Simulation summary

PET-OMat-S (machine-learned potential) run on Fe2CoPd5 (P4/mmm) finished: enthalpy of formation = -0.07 eV atom⁻¹
r²SCAN run on CsPbSnI5 (Fmmm) (remark: doubtful: it includes the strain energy of another functional's geometry) finished: enthalpy of formation = -1.08 eV atom⁻¹
r²SCAN run on cobalt(III) fluoride (CoF3) (R-3c) (remark: doubtful: it includes the strain energy of another functional's geometry) finished: enthalpy of formation = -2.07 eV atom⁻¹; vs lab value: formation enthalpy -187 kcal/mol (single crystal, 298 K)
GGA-PBE run on CuVAsO6 (Cc) (remark: doubtful: it includes the strain energy of another functional's geometry) finished: enthalpy of formation = -1.32 eV atom⁻¹
MACE-MPA-0 (machine-learned potential) run on YSc2In2N5 (R-3m) finished: enthalpy of formation = -0.99 eV atom⁻¹
PET-MAD-S 1.6 (machine-learned potential) run on ordered NbAs0.5P0.5 (Cc) finished: enthalpy of formation = -0.95 eV atom⁻¹
r²SCAN run on ordered Sc0.5In0.5N (R-3m) (remark: doubtful: it includes the strain energy of another functional's geometry) finished: enthalpy of formation = -1.03 eV atom⁻¹
PBE+D3(BJ) run on TiPtS2Se2 (P2/m) finished: enthalpy of formation = -0.76 eV atom⁻¹